Relaxed structures from a DFT study of Mo(CO)6 adsorbed on GaN(0001), with OH on three in four of the top Ga atoms and H2O on the rest

They can include metastable forms and reference structures, such as a clean host or a free molecule. Learned potentials proposed many of the starting structures, and made any amorphous part.

A slab (C6Ga48H24MoN48O18), relaxed in r2SCAN+rVV10 with the first 57 atoms held:
145
Lattice="11.0056 0 0 -5.5028 9.5311 0 0 0 33" pbc="T T F"
H 1.828 0.011 5
H -0.904 1.588 5.001
H 1.827 3.166 5.001
H 7.331 3.188 5
H 4.599 4.765 5.001
H 7.33 6.343 5
H 1.828 6.365 5.001
H -0.904 7.942 5.001
H 1.827 9.52 5.001
N 7.339 0.003 6.021
N 4.586 1.588 5.954
N 10.085 1.588 6.021
N 1.836 3.18 6.021
N 7.339 3.174 6.02
N -0.917 4.766 5.954
N 4.582 4.765 6.021
N -3.667 6.357 6.02
N 1.836 6.351 6.021
N -0.921 7.942 6.021
N 4.586 7.942 5.954
N -3.667 9.528 6.02
Ga 3.708 0.068 6.604
Ga 0.917 1.588 6.64
Ga 6.341 1.589 6.604
Ga 3.708 3.109 6.604
Ga -1.795 3.245 6.604
Ga 0.839 4.766 6.604
Ga 6.42 4.765 6.64
Ga -1.795 6.286 6.604
Ga 3.708 6.422 6.604
Ga 0.917 7.942 6.64
Ga 6.342 7.943 6.604
Ga 3.708 9.463 6.603
N 3.668 0 8.56
N 9.171 0 8.56
N 0.917 1.589 8.56
N 6.42 1.589 8.56
N -1.834 3.177 8.56
N 3.668 3.177 8.56
N 0.917 4.766 8.56
N 6.42 4.766 8.56
N -1.834 6.354 8.56
N 3.668 6.354 8.56
N -4.586 7.943 8.56
N 0.917 7.943 8.56
Ga 1.834 0 9.198
Ga 7.337 0 9.198
Ga -0.917 1.589 9.198
Ga 4.586 1.589 9.198
Ga 1.834 3.177 9.198
Ga 7.337 3.177 9.198
Ga -0.917 4.766 9.198
Ga 4.586 4.766 9.198
Ga -3.668 6.354 9.198
Ga 1.834 6.354 9.198
Ga -0.917 7.943 9.198
Ga 4.586 7.943 9.198
N -0.913 1.601 11.131
N 1.836 3.173 11.143
N 7.336 3.163 11.145
N -0.917 4.776 11.141
N 4.586 4.769 11.143
N 7.338 6.34 11.133
N 1.828 6.357 11.141
N -0.913 7.942 11.145
N 4.584 7.955 11.135
N -3.667 9.524 11.13
N 4.59 1.591 11.154
N 1.823 9.529 11.151
Ga 9.167 0.022 11.772
Ga 0.918 1.576 11.776
Ga 6.418 1.583 11.828
Ga -1.83 3.191 11.789
Ga 3.671 3.177 11.786
Ga 0.913 4.765 11.787
Ga 6.427 4.753 11.783
Ga -1.838 6.358 11.803
Ga 3.664 6.368 11.764
Ga 0.914 7.939 11.817
Ga 6.425 7.931 11.767
Ga -1.835 9.528 11.791
N 9.177 0.041 13.707
N 0.93 1.566 13.706
N -1.826 3.202 13.721
N 6.418 4.734 13.717
N 0.92 4.754 13.734
N -1.855 6.361 13.746
N 3.674 6.387 13.708
N 6.421 7.917 13.699
N -1.844 9.529 13.724
N 6.412 1.572 13.806
N 3.67 3.196 13.755
N 0.917 7.922 13.768
Ga 1.822 3.162 14.301
Ga 4.595 4.792 14.282
Ga 4.595 7.981 14.266
Ga -0.899 1.624 14.361
Ga 4.559 1.577 14.4
Ga 7.362 3.168 14.399
Ga -0.92 4.781 14.403
Ga 1.846 6.335 14.388
Ga 7.318 6.337 14.386
Ga -0.936 7.945 14.399
Ga -3.672 9.506 14.366
Ga 1.856 9.506 14.408
O 4.207 1.626 16.22
O -0.633 1.817 16.17
O 1.887 2.838 16.219
O 7.684 3.321 16.204
O -0.703 5.112 16.193
O 4.577 5.071 16.199
O 2.191 6.102 16.186
O 6.959 6.226 16.201
O -1.002 8.189 16.215
O 4.654 8.23 16.187
O -3.983 9.381 16.183
O 2.243 9.367 16.205
H 2.71 2.262 16.388
H 3.697 5.538 16.402
H 5.39 5.64 16.398
H 3.824 8.746 16.421
H 5.508 8.749 16.382
H 1.046 2.352 16.452
H 7.404 5.426 16.527
H 4.266 0.719 16.566
H 9.554 2.135 16.578
H 1.445 5.659 16.619
H -3.345 8.777 16.589
H -1.189 4.489 16.742
H -0.962 7.327 16.654
H 1.561 8.877 16.681
H 6.982 2.975 16.766
O 5.834 3.495 18.59
O 1.237 4.532 18.746
O 2.869 0.091 18.865
C 4.912 3.263 19.224
C 2.003 3.902 19.312
C 3.009 1.084 19.409
Mo 3.332 2.825 20.456
C 3.716 4.534 21.526
C 4.618 1.801 21.683
C 1.784 2.356 21.724
O 3.941 5.483 22.12
O 5.329 1.237 22.375
O 0.927 2.092 22.429

A slab (C6Ga48H24MoN48O18), relaxed in r2SCAN+rVV10 with the first 57 atoms held:
145
Lattice="11.0056 0 0 -5.5028 9.5311 0 0 0 33" pbc="T T F"
H 1.828 0.011 5
H -0.904 1.588 5.001
H 1.827 3.166 5.001
H 7.331 3.188 5
H 4.599 4.765 5.001
H 7.33 6.343 5
H 1.828 6.365 5.001
H -0.904 7.942 5.001
H 1.827 9.52 5.001
N 7.339 0.003 6.021
N 4.586 1.588 5.954
N 10.085 1.588 6.021
N 1.836 3.18 6.021
N 7.339 3.174 6.02
N -0.917 4.766 5.954
N 4.582 4.765 6.021
N -3.667 6.357 6.02
N 1.836 6.351 6.021
N -0.921 7.942 6.021
N 4.586 7.942 5.954
N -3.667 9.528 6.02
Ga 3.708 0.068 6.604
Ga 0.917 1.588 6.64
Ga 6.341 1.589 6.604
Ga 3.708 3.109 6.604
Ga -1.795 3.245 6.604
Ga 0.839 4.766 6.604
Ga 6.42 4.765 6.64
Ga -1.795 6.286 6.604
Ga 3.708 6.422 6.604
Ga 0.917 7.942 6.64
Ga 6.342 7.943 6.604
Ga 3.708 9.463 6.603
N 3.668 0 8.56
N 9.171 0 8.56
N 0.917 1.589 8.56
N 6.42 1.589 8.56
N -1.834 3.177 8.56
N 3.668 3.177 8.56
N 0.917 4.766 8.56
N 6.42 4.766 8.56
N -1.834 6.354 8.56
N 3.668 6.354 8.56
N -4.586 7.943 8.56
N 0.917 7.943 8.56
Ga 1.834 0 9.198
Ga 7.337 0 9.198
Ga -0.917 1.589 9.198
Ga 4.586 1.589 9.198
Ga 1.834 3.177 9.198
Ga 7.337 3.177 9.198
Ga -0.917 4.766 9.198
Ga 4.586 4.766 9.198
Ga -3.668 6.354 9.198
Ga 1.834 6.354 9.198
Ga -0.917 7.943 9.198
Ga 4.586 7.943 9.198
N -0.913 1.602 11.132
N 1.836 3.172 11.145
N 7.334 3.163 11.141
N -0.915 4.775 11.142
N 4.588 4.77 11.142
N 7.339 6.342 11.133
N 1.828 6.354 11.143
N -0.912 7.944 11.144
N 4.584 7.954 11.137
N -3.669 9.526 11.132
N 1.826 9.525 11.148
N 4.588 1.59 11.152
Ga 9.169 0.022 11.774
Ga 0.916 1.577 11.781
Ga 6.419 1.579 11.818
Ga -1.834 3.191 11.79
Ga 3.673 3.179 11.783
Ga 0.913 4.763 11.793
Ga 6.429 4.752 11.784
Ga -1.836 6.359 11.799
Ga 3.664 6.367 11.766
Ga -4.58 7.931 11.77
Ga 0.915 7.936 11.818
Ga -1.837 9.528 11.79
N 3.653 0 13.725
N 9.181 0.044 13.71
N 0.926 1.569 13.716
N -1.836 3.204 13.72
N 3.676 3.198 13.749
N 0.92 4.748 13.746
N 6.426 4.735 13.718
N -1.85 6.365 13.739
N 3.674 6.384 13.711
N 6.423 7.918 13.705
N 6.412 1.562 13.783
N 0.918 7.918 13.77
Ga 1.831 3.159 14.303
Ga 4.603 4.793 14.285
Ga 4.594 7.979 14.264
Ga -0.905 1.633 14.37
Ga 4.568 1.576 14.379
Ga 7.353 3.157 14.404
Ga -0.93 4.783 14.397
Ga 1.847 6.332 14.4
Ga 7.328 6.336 14.38
Ga -0.935 7.947 14.398
Ga -3.676 9.508 14.373
Ga 1.856 9.504 14.403
O 4.261 1.666 16.206
O -0.671 1.897 16.176
O 1.975 2.826 16.219
O 7.571 3.179 16.221
O -0.858 5.149 16.19
O 4.656 5.066 16.2
O 2.23 6.113 16.19
O 6.995 6.253 16.203
O -1.023 8.186 16.212
O 4.651 8.224 16.185
O -3.974 9.406 16.201
O 2.244 9.36 16.198
H 2.852 2.291 16.363
H 3.806 5.545 16.44
H 5.498 5.609 16.387
H 3.816 8.729 16.428
H 5.495 8.743 16.392
H 1.195 2.284 16.485
H 4.304 0.776 16.592
H 9.47 2.12 16.558
H 7.566 5.567 16.583
H -3.332 8.787 16.58
H 6.85 2.731 16.679
H -0.844 4.345 16.72
H 1.489 5.72 16.669
H -0.986 7.326 16.655
H 1.564 8.879 16.685
O 0.811 4.353 18.666
O 9.708 0.175 18.769
O 3.286 0.362 18.794
C 10.513 0.746 19.343
C 0.859 3.389 19.278
C 2.433 0.865 19.362
Mo 0.928 1.721 20.47
C -0.567 2.537 21.618
C 2.34 2.653 21.632
C 0.985 0.102 21.733
O -1.397 2.988 22.257
O 3.126 3.167 22.279
O -4.486 8.74 22.443

A slab (C6Ga48H24MoN48O18), relaxed in r2SCAN+rVV10 with the first 57 atoms held:
145
Lattice="11.0056 0 0 -5.5028 9.5311 0 0 0 33" pbc="T T F"
H 1.828 0.011 5
H -0.904 1.588 5.001
H 1.827 3.166 5.001
H 7.331 3.188 5
H 4.599 4.765 5.001
H 7.33 6.343 5
H 1.828 6.365 5.001
H -0.904 7.942 5.001
H 1.827 9.52 5.001
N 7.339 0.003 6.021
N 4.586 1.588 5.954
N 10.085 1.588 6.021
N 1.836 3.18 6.021
N 7.339 3.174 6.02
N -0.917 4.766 5.954
N 4.582 4.765 6.021
N -3.667 6.357 6.02
N 1.836 6.351 6.021
N -0.921 7.942 6.021
N 4.586 7.942 5.954
N -3.667 9.528 6.02
Ga 3.708 0.068 6.604
Ga 0.917 1.588 6.64
Ga 6.341 1.589 6.604
Ga 3.708 3.109 6.604
Ga -1.795 3.245 6.604
Ga 0.839 4.766 6.604
Ga 6.42 4.765 6.64
Ga -1.795 6.286 6.604
Ga 3.708 6.422 6.604
Ga 0.917 7.942 6.64
Ga 6.342 7.943 6.604
Ga 3.708 9.463 6.603
N 3.668 0 8.56
N 9.171 0 8.56
N 0.917 1.589 8.56
N 6.42 1.589 8.56
N -1.834 3.177 8.56
N 3.668 3.177 8.56
N 0.917 4.766 8.56
N 6.42 4.766 8.56
N -1.834 6.354 8.56
N 3.668 6.354 8.56
N -4.586 7.943 8.56
N 0.917 7.943 8.56
Ga 1.834 0 9.198
Ga 7.337 0 9.198
Ga -0.917 1.589 9.198
Ga 4.586 1.589 9.198
Ga 1.834 3.177 9.198
Ga 7.337 3.177 9.198
Ga -0.917 4.766 9.198
Ga 4.586 4.766 9.198
Ga -3.668 6.354 9.198
Ga 1.834 6.354 9.198
Ga -0.917 7.943 9.198
Ga 4.586 7.943 9.198
N -0.913 1.602 11.131
N 1.837 3.173 11.143
N 7.336 3.163 11.145
N -0.916 4.776 11.141
N 4.586 4.769 11.143
N 7.339 6.34 11.133
N 1.828 6.357 11.141
N -0.913 7.942 11.145
N 4.584 7.955 11.136
N -3.667 9.525 11.131
N 4.59 1.591 11.154
N 1.824 9.528 11.15
Ga 9.167 0.022 11.772
Ga 0.918 1.576 11.777
Ga 6.418 1.583 11.827
Ga -1.83 3.191 11.79
Ga 3.672 3.177 11.786
Ga 0.914 4.764 11.787
Ga 6.428 4.753 11.784
Ga -1.837 6.359 11.803
Ga 3.664 6.369 11.764
Ga -4.58 7.931 11.767
Ga 0.914 7.939 11.817
Ga -1.835 9.528 11.791
N 3.658 -0.001 13.725
N 9.178 0.042 13.707
N 0.929 1.567 13.708
N -1.826 3.204 13.722
N 6.42 4.734 13.718
N 0.922 4.754 13.734
N -1.853 6.362 13.747
N 3.675 6.388 13.708
N 6.422 7.917 13.7
N 6.412 1.571 13.803
N 3.672 3.196 13.755
N 0.917 7.922 13.768
Ga 1.824 3.161 14.3
Ga 4.597 4.793 14.282
Ga 4.596 7.981 14.266
Ga -0.9 1.626 14.363
Ga 4.561 1.578 14.398
Ga 7.362 3.166 14.4
Ga -0.919 4.782 14.404
Ga 1.847 6.336 14.389
Ga 7.319 6.337 14.386
Ga -0.935 7.947 14.399
Ga -3.672 9.506 14.368
Ga 1.857 9.506 14.407
O 4.215 1.63 16.22
O -0.642 1.828 16.172
O 1.902 2.836 16.219
O 7.679 3.297 16.205
O -0.708 5.129 16.192
O 4.582 5.073 16.199
O 2.194 6.106 16.187
O 6.963 6.237 16.202
O -0.997 8.195 16.215
O 4.652 8.231 16.188
O -3.986 9.388 16.185
O 2.241 9.362 16.204
H 2.733 2.265 16.384
H 3.704 5.542 16.404
H 5.398 5.637 16.399
H 3.82 8.745 16.42
H 5.504 8.752 16.384
H 1.071 2.343 16.459
H 7.433 5.46 16.544
H 4.268 0.723 16.565
H 9.535 2.128 16.574
H 1.444 5.672 16.62
H -3.351 8.78 16.591
H -0.962 7.335 16.658
H 1.558 8.87 16.677
H 6.967 2.962 16.76
H -1.111 4.457 16.75
O 5.823 3.555 18.597
O 1.204 4.508 18.739
O 2.919 0.099 18.85
C 4.903 3.307 19.227
C 1.98 3.89 19.305
C 3.04 1.093 19.398
Mo 3.325 2.837 20.451
C 3.666 4.551 21.529
C 4.625 1.836 21.683
C 1.78 2.33 21.709
O 3.865 5.502 22.127
O 5.344 1.286 22.377
O 0.925 2.045 22.408

A slab (C6Ga48H24MoN48O18), relaxed in r2SCAN+rVV10 with the first 57 atoms held:
145
Lattice="11.0056 0 0 -5.5028 9.5311 0 0 0 33" pbc="T T F"
H 1.828 0.011 5
H -0.904 1.588 5.001
H 1.827 3.166 5.001
H 7.331 3.188 5
H 4.599 4.765 5.001
H 7.33 6.343 5
H 1.828 6.365 5.001
H -0.904 7.942 5.001
H 1.827 9.52 5.001
N 7.339 0.003 6.021
N 4.586 1.588 5.954
N 10.085 1.588 6.021
N 1.836 3.18 6.021
N 7.339 3.174 6.02
N -0.917 4.766 5.954
N 4.582 4.765 6.021
N -3.667 6.357 6.02
N 1.836 6.351 6.021
N -0.921 7.942 6.021
N 4.586 7.942 5.954
N -3.667 9.528 6.02
Ga 3.708 0.068 6.604
Ga 0.917 1.588 6.64
Ga 6.341 1.589 6.604
Ga 3.708 3.109 6.604
Ga -1.795 3.245 6.604
Ga 0.839 4.766 6.604
Ga 6.42 4.765 6.64
Ga -1.795 6.286 6.604
Ga 3.708 6.422 6.604
Ga 0.917 7.942 6.64
Ga 6.342 7.943 6.604
Ga 3.708 9.463 6.603
N 3.668 0 8.56
N 9.171 0 8.56
N 0.917 1.589 8.56
N 6.42 1.589 8.56
N -1.834 3.177 8.56
N 3.668 3.177 8.56
N 0.917 4.766 8.56
N 6.42 4.766 8.56
N -1.834 6.354 8.56
N 3.668 6.354 8.56
N -4.586 7.943 8.56
N 0.917 7.943 8.56
Ga 1.834 0 9.198
Ga 7.337 0 9.198
Ga -0.917 1.589 9.198
Ga 4.586 1.589 9.198
Ga 1.834 3.177 9.198
Ga 7.337 3.177 9.198
Ga -0.917 4.766 9.198
Ga 4.586 4.766 9.198
Ga -3.668 6.354 9.198
Ga 1.834 6.354 9.198
Ga -0.917 7.943 9.198
Ga 4.586 7.943 9.198
N -0.913 1.6 11.132
N 1.836 3.172 11.142
N 7.336 3.162 11.144
N -0.917 4.773 11.141
N 4.585 4.769 11.141
N 7.338 6.341 11.132
N 1.828 6.356 11.142
N -0.912 7.941 11.145
N 4.585 7.955 11.135
N -3.667 9.525 11.129
N 4.59 1.591 11.153
N 1.823 9.527 11.152
Ga 9.167 0.02 11.773
Ga 0.918 1.575 11.777
Ga 6.418 1.581 11.827
Ga -1.831 3.189 11.792
Ga 3.67 3.177 11.785
Ga 0.913 4.763 11.785
Ga 6.427 4.752 11.779
Ga -1.838 6.357 11.8
Ga 3.664 6.369 11.764
Ga -4.579 7.931 11.767
Ga 0.913 7.937 11.82
Ga -1.835 9.529 11.788
N 3.658 -0.001 13.718
N 9.178 0.038 13.708
N 0.93 1.565 13.707
N -1.829 3.2 13.728
N 6.421 4.734 13.71
N 0.921 4.753 13.731
N -1.853 6.357 13.742
N 3.676 6.388 13.709
N 6.424 7.918 13.699
N 6.412 1.569 13.804
N 3.669 3.197 13.751
N 0.915 7.919 13.776
Ga 1.823 3.162 14.304
Ga 4.598 4.79 14.278
Ga 4.599 7.98 14.266
Ga -0.901 1.621 14.362
Ga 4.557 1.578 14.398
Ga 7.355 3.166 14.399
Ga -0.915 4.781 14.398
Ga 1.85 6.332 14.389
Ga 7.32 6.337 14.38
Ga -0.942 7.946 14.394
Ga -3.669 9.508 14.37
Ga 1.856 9.504 14.411
O 4.211 1.656 16.209
O -0.601 1.784 16.167
O 1.86 2.853 16.224
O 7.627 3.332 16.213
O -0.695 5.07 16.199
O 4.62 5.069 16.188
O 2.176 6.053 16.186
O 6.976 6.215 16.199
O -1.074 8.188 16.205
O 4.674 8.226 16.188
O -3.952 9.357 16.191
O 2.263 9.373 16.204
H 1.022 2.348 16.441
H 2.691 2.3 16.411
H 3.747 5.512 16.423
H 5.436 5.644 16.379
H 5.537 8.731 16.384
H 3.853 8.754 16.425
H 7.393 5.391 16.508
H 4.271 0.762 16.584
H 9.613 2.099 16.625
H 1.421 5.582 16.571
H -3.292 8.747 16.555
H 6.96 2.882 16.743
H -1.253 4.479 16.717
H -0.965 7.339 16.655
H 1.588 8.911 16.717
O 0.854 7.642 18.613
O 3.499 3.812 18.744
O -1.117 3.437 18.771
C 0.937 6.691 19.241
C -0.315 4.017 19.343
C 2.622 4.258 19.32
Mo 1.08 5.034 20.447
C -0.433 5.781 21.614
C 2.459 6.034 21.598
C 1.226 3.411 21.698
O 3.223 6.587 22.239
O -1.275 6.191 22.267
O 1.304 2.512 22.396

A slab (C6Ga48H24MoN48O18), relaxed in r2SCAN+rVV10 with the first 57 atoms held:
145
Lattice="11.0056 0 0 -5.5028 9.5311 0 0 0 33" pbc="T T F"
H 1.828 0.011 5
H -0.904 1.588 5.001
H 1.827 3.166 5.001
H 7.331 3.188 5
H 4.599 4.765 5.001
H 7.33 6.343 5
H 1.828 6.365 5.001
H -0.904 7.942 5.001
H 1.827 9.52 5.001
N 7.339 0.003 6.021
N 4.586 1.588 5.954
N 10.085 1.588 6.021
N 1.836 3.18 6.021
N 7.339 3.174 6.02
N -0.917 4.766 5.954
N 4.582 4.765 6.021
N -3.667 6.357 6.02
N 1.836 6.351 6.021
N -0.921 7.942 6.021
N 4.586 7.942 5.954
N -3.667 9.528 6.02
Ga 3.708 0.068 6.604
Ga 0.917 1.588 6.64
Ga 6.341 1.589 6.604
Ga 3.708 3.109 6.604
Ga -1.795 3.245 6.604
Ga 0.839 4.766 6.604
Ga 6.42 4.765 6.64
Ga -1.795 6.286 6.604
Ga 3.708 6.422 6.604
Ga 0.917 7.942 6.64
Ga 6.342 7.943 6.604
Ga 3.708 9.463 6.603
N 3.668 0 8.56
N 9.171 0 8.56
N 0.917 1.589 8.56
N 6.42 1.589 8.56
N -1.834 3.177 8.56
N 3.668 3.177 8.56
N 0.917 4.766 8.56
N 6.42 4.766 8.56
N -1.834 6.354 8.56
N 3.668 6.354 8.56
N -4.586 7.943 8.56
N 0.917 7.943 8.56
Ga 1.834 0 9.198
Ga 7.337 0 9.198
Ga -0.917 1.589 9.198
Ga 4.586 1.589 9.198
Ga 1.834 3.177 9.198
Ga 7.337 3.177 9.198
Ga -0.917 4.766 9.198
Ga 4.586 4.766 9.198
Ga -3.668 6.354 9.198
Ga 1.834 6.354 9.198
Ga -0.917 7.943 9.198
Ga 4.586 7.943 9.198
N -0.912 1.597 11.134
N 1.832 3.174 11.142
N 7.335 3.164 11.141
N -0.916 4.766 11.138
N 4.584 4.771 11.135
N 7.333 6.34 11.126
N 1.828 6.358 11.145
N 4.585 7.956 11.134
N -3.658 9.528 11.136
N 4.588 1.592 11.156
N -0.91 7.945 11.155
N 1.824 9.529 11.151
Ga 3.673 0.006 11.805
Ga 9.166 0.019 11.782
Ga 0.919 1.576 11.783
Ga 6.419 1.585 11.829
Ga -1.835 3.182 11.79
Ga 3.668 3.183 11.784
Ga 0.914 4.765 11.789
Ga 6.421 4.751 11.777
Ga -1.842 6.348 11.775
Ga 3.668 6.369 11.767
Ga -4.578 7.935 11.762
Ga 0.925 7.942 11.823
N 9.165 0.034 13.713
N 0.932 1.563 13.715
N -1.838 3.189 13.727
N 3.662 3.208 13.735
N 6.41 4.737 13.705
N 0.911 4.757 13.739
N -1.859 6.34 13.708
N 3.676 6.39 13.709
N -4.572 7.925 13.688
N 3.678 0.003 13.77
N 6.411 1.582 13.794
N 0.922 7.925 13.794
Ga 1.823 3.164 14.309
Ga 4.592 4.793 14.3
Ga -0.937 7.918 14.313
Ga 4.603 7.984 14.268
Ga -0.908 1.61 14.375
Ga 4.575 1.61 14.428
Ga 7.346 3.175 14.403
Ga -0.931 4.761 14.374
Ga 1.856 6.327 14.399
Ga 7.312 6.333 14.361
Ga -3.669 9.509 14.378
Ga 7.329 0.001 14.464
O -0.539 1.874 16.15
O 4.191 1.967 16.192
O 1.857 2.964 16.221
O 7.586 3.316 16.214
O -0.822 5.144 16.182
O 4.639 5.118 16.202
O 2.219 6.176 16.193
O 7.012 6.24 16.181
O -1.264 7.644 16.202
O 4.826 8.209 16.163
O -3.896 9.331 16.206
O 2.563 9.492 16.243
H 5.732 8.69 16.335
H 2.731 2.474 16.436
H 5.46 5.679 16.395
H -1.121 6.654 16.422
O 0.428 9.429 16.422
H 1.041 2.443 16.474
H 7.45 5.44 16.516
H 3.787 5.587 16.455
H 4.065 8.759 16.487
H -0.599 8.251 16.646
H -3.298 8.661 16.567
H 9.69 1.991 16.712
H 6.822 3.043 16.736
H 1.511 5.75 16.693
H 4.574 1.31 16.787
H -1.163 4.465 16.776
C 1.539 9.368 17.069
O 9.18 2.137 18.939
O -0.09 6.577 18.901
O 4.16 7.067 18.923
C 3.323 7.845 19.03
C 8.494 1.23 19.116
C 0.561 7.508 19.087
Mo 1.757 9.142 19.246
C 5.609 0.796 19.406
O 4.655 1.435 19.428
C 1.919 9.013 21.274
O 2.006 8.951 22.415
